First-principles data

## HfO2 (Pca2_1), substitutional zirconium impurity at the hafnium site paired with a substitutional tantalum impurity at the hafnium site, charge -1, spin 1, about C1 symmetry, nucleus: O with 1 Hf at 2.01 Å, 1 Zr at 2.08 Å and 1 Ta at 2.16 Å, 2.16 Å from the atom with the most spin
HSE06 results
remark: the electron may be partly the host's own
isotropic ¹⁷O hyperfine constant A_iso: 1.47 MHz
anisotropic part b of the ¹⁷O hyperfine interaction (A∥ = a_iso + 2b): 1.43 MHz
eQV_zz/h at the ¹⁷O nucleus: 1.87 MHz
EFG asymmetry (V_xx − V_yy)/V_zz: 0.39
atomic spin population (Voronoi partitioning): 0.071 electrons
atomic s spin population ρ_s (PAW sphere): -0.001 electrons